Calculations on interstitial Cl in ZnTi4N3 (P63/mmc) with r2SCAN (remark: with the framework broken) yield a Cl binding energy (one added atom) of 0.80 eV.
With r2SCAN, we obtain for a chlorine interstitial defect in BiInO₄ (Cmmm) a Cl binding energy (one added atom) of -2.75 eV, a relaxation volume of one Cl interstitial of 21.5 Å³ and a change in total magnetic moment of the cell on adding one Cl atom of 0.00 Bohr magnetons.
Calculations on a chlorine interstitial defect in NiSi₆₄ (R-3m) with r2SCAN (remark: may include the filling of a band, with the framework broken) yield a Cl binding energy (one added atom) of -1.62 eV.
Calculations on interstitial Cl in Ni5Ge2 (P63cm) with r2SCAN (remark: with the framework broken) yield a Cl binding energy (one added atom) of -2.09 eV.